compound; system; theory; remark; initial-state contribution to the O 1s binding energy shift from the average over O atoms in the defect-free film [eV]; O 1s binding energy shift in the initial-state approximation, relative to the same atom without the defect [eV]
amorphous InGaZnO4 (cooled at 3 K/ps); "O atom (bonded to 2 In and 2 Ga; 2.61 Å from the defect) at an O vacancy (charge 0; the missing O was bonded to 1 In and 2 Ga; nearest metals Ga at 1.7 Å, In at 1.9 Å, Ga at 2.4 Å, In at 3.3 Å and Ga at 3.4 Å)"; DFT (r2SCAN); "not checked against measurements; a learned potential made the glass; with the core hole its sign may differ"; 0.78; 0.36